We ran r2SCAN with spin-orbit coupling on cubic antiperovskite Mg₃AsN and found that its split-off energy of the valence edge in r2SCAN is 0.202 eV, its spin splitting at the valence edge in r2SCAN is 0.000 meV, its Rashba coefficient of the valence edge in r2SCAN is 0.00 eV Å, its spin splitting at the conduction edge in r2SCAN is 0.000 meV and its Rashba coefficient of the conduction edge in r2SCAN is 0.00 eV Å.
When BeCdGeSe₄ (I4̄, #82) is calculated with r2SCAN with spin-orbit coupling, the split-off energy of the valence edge in r2SCAN is 0.392 eV, the spin splitting at the valence edge in r2SCAN is 18 meV, the Rashba coefficient of the valence edge in r2SCAN is 0.29 eV Å, the share of the valence edge's spins on one axis in r2SCAN is 50 % and the spin splitting at the conduction edge in r2SCAN is 0.000 meV.
When Hg₂Li₂GeTe₅ (C2, #5) is calculated with r2SCAN with spin-orbit coupling, the split-off energy of the valence edge in r2SCAN is 0.768 eV, the spin splitting at the valence edge in r2SCAN is 25 meV, the Rashba coefficient of the valence edge in r2SCAN is 0.73 eV Å, the share of the valence edge's spins on one axis in r2SCAN is 95 % and the overall share of the valence edge's spins on one axis in r2SCAN is 85 %.
We ran r2SCAN with spin-orbit coupling on Rb2SBr6 (Fm-3m) and found that its split-off energy of the valence edge in r2SCAN is 0.270 eV, its spin splitting at the valence edge in r2SCAN is 0.000 meV, its Rashba coefficient of the valence edge in r2SCAN is 0.00 eV Å, its spin splitting at the conduction edge in r2SCAN is 0.000 meV and its Rashba coefficient of the conduction edge in r2SCAN is 0.00 eV Å.